At the DFT (PBEsol) level, Ru3Co2Ni(11-20) surface (P3m1) (6.6 Å film) shows a magnetization M of 0.68 Bohr magnetons per atom. At the HSE06 hybrid DFT level, γ′-Ni3Al shows a magnetization M of 0.30 Bohr magnetons per atom. In experiments on Ni3Al (Pm-3m), the saturation moment per atom is 0.0575 μB (L12). According to r2SCAN meta-GGA, Ru2CoNi(11-20) surface (P-6m2) (5.2 Å film) has a magnetization M of 0.99 Bohr magnetons per atom. At the r2SCAN+rVV10 level, In2MnZr2S6(010) surface (C2/m) (5.4 Å film) (remark: not the ground state) shows a magnetization M of 0.45 Bohr magnetons per atom. At the rev-vdW-DF2 level, full-Heusler FeCo2Ga shows a magnetization M of 1.24 Bohr magnetons per atom. Experiment gives FeCo2Ga (Fm-3m) a saturation moment per atom of 1.3 μB (low temperature compared to Tc, SQUID magnetometry). At the r2SCAN meta-GGA level, Sr2MnO3Cl(100) surface (P4/nmm) (7.7 Å film) shows a magnetization M of 0.57 Bohr magnetons per atom. According to DFT (PBEsol), TaCrAlC (P-6m2) has a magnetization M of 0.06 Bohr magnetons per atom. At the r2SCAN meta-GGA level, a (001) film of Zr3As2 (about 10 Å thick, with Ti for the outermost Zr) shows a magnetization M of 0.17 Bohr magnetons per atom. According to DFT-LDA, the (001) surface of TmS (Fm-3m) (5.5 Å film) has a magnetization M of 0.55 Bohr magnetons per atom. According to r2SCAN meta-GGA, FeIr3Ga2(101) surface (P4/mmm) (11.4 Å film) has a magnetization M of 0.65 Bohr magnetons per atom. At the vdW-DF2 level, PrRuSi2(010) surface (P21/m) (4.1 Å film) shows a magnetization M of 0.59 Bohr magnetons per atom. According to DFT (PBEsol), the (0001) surface of CoCu4 (R-3m) (10.3 Å film) has a magnetization M of 0.29 Bohr magnetons per atom.